First-principles data

crystal, symmetry, functional, computed bandgap [eV]
GaAlSb2 (gallium aluminum antimonide), "P3m1, no. 156", DFT-PBE, 0.2